First-principles data

cobalt disilicide (CoSi2) in Fm-3m, Au diffusing by the vacancy mechanism, replacing silicon, with a silicon-site vacancy as its partner; optB86b-vdW on r2SCAN geometries (remark: not checked against measurements; the host rearranges differently round the pair and the lone vacancy); vacancy–solute binding energy, positive for attraction: 0.78 eV
ruthenium aluminide (RuAl) in Pm-3m, Fe diffusing by the vacancy mechanism, replacing ruthenium, with a ruthenium-site vacancy as its partner; optB86b-vdW on r2SCAN geometries (remark: not checked against measurements); vacancy–solute binding energy, positive for attraction: 0.05 eV
nickel monoaluminide (NiAl) in Pm-3m, Ru diffusing by the vacancy mechanism, replacing nickel, with a nickel-site vacancy as its partner; optB86b-vdW on r2SCAN geometries (remark: not checked against measurements); vacancy–solute binding energy, positive for attraction: 0.04 eV
niobium monocarbide (NbC) in Fm-3m, Al diffusing by the vacancy mechanism, replacing carbon, with a carbon-site vacancy as its partner; RPBE on r2SCAN geometries (remark: not checked against measurements; the ideal crystal is unstable in this method); vacancy–solute binding energy, positive for attraction: -0.08 eV
TiAl3 in I4/mmm, Fe migration by the vacancy mechanism, on Al's site, paired with a vacancy of Al; RPBE on r2SCAN geometries (remark: not checked against measurements); vacancy–solute binding energy, positive for attraction: 0.14 eV
molybdenum disilicide (MoSi2) in I4/mmm, Sn diffusing by the vacancy mechanism, replacing silicon, with a silicon-site vacancy as its partner; RPBE on r2SCAN geometries (remark: not checked against measurements; may not be converged with the cell's size); vacancy–solute binding energy, positive for attraction: 0.52 eV
TiSi2 in Fddd, Hf migration by the vacancy mechanism, on Ti's site, paired with a vacancy of Ti, axes a < b < c; optB86b-vdW on r2SCAN geometries (remark: not checked against measurements); vacancy–solute binding energy, positive for attraction: 0.06 eV
RuTi in Pm-3m, W diffusing by the vacancy mechanism, replacing titanium, with a titanium-site vacancy as its partner; optB86b-vdW on r2SCAN geometries (remark: not checked against measurements); vacancy–solute binding energy, positive for attraction: 0.18 eV
tantalum monocarbide (TaC) in Fm-3m, Mo diffusing by the vacancy mechanism, replacing tantalum, with a tantalum-site vacancy as its partner; optB86b-vdW on r2SCAN geometries (remark: not checked against measurements); vacancy–solute binding energy, positive for attraction: 0.11 eV
scandium trialuminide (Al3Sc) in Pm-3m, Ga diffusing by the vacancy mechanism, replacing aluminum, with an aluminum-site vacancy as its partner; r2SCAN meta-GGA (remark: not checked against measurements); vacancy–solute binding energy, positive for attraction: 0.10 eV
hafnium mononitride (HfN) in Fm-3m, Au diffusing by the vacancy mechanism, replacing nitrogen, with a nitrogen-site vacancy as its partner; r2SCAN meta-GGA (remark: not checked against measurements); vacancy–solute binding energy, positive for attraction: 0.18 eV
CuAl2 in I4/mcm, Mg migration by the vacancy mechanism, on Al's site, paired with a vacancy of Al; optB86b-vdW on r2SCAN geometries (remark: not checked against measurements); vacancy–solute binding energy, positive for attraction: 0.52 eV
Ti2N in P42/mnm, Pt migration by the vacancy mechanism, on Ti's site, paired with a vacancy of Ti; r2SCAN meta-GGA (remark: not checked against measurements); vacancy–solute binding energy, positive for attraction: 0.63 eV
Ta2N in P-31m, Mn migration by the vacancy mechanism, on Ta's site, paired with a vacancy of Ta; PBEsol on r2SCAN geometries (remark: not checked against measurements); vacancy–solute binding energy, positive for attraction: 0.30 eV
Ta4N3 in I4/mmm, Mo diffusing by the vacancy mechanism, atomically ordered alloy, impurity substituting for tantalum and paired with a vacant tantalum site; PBEsol on r2SCAN geometries (remark: not checked against measurements); vacancy–solute binding energy, positive for attraction: 0.05 eV
TaSi2 in P6222, Pt migration by the vacancy mechanism, on Ta's site, paired with a vacancy of Ta; RPBE on r2SCAN geometries (remark: not checked against measurements); vacancy–solute binding energy, positive for attraction: 0.30 eV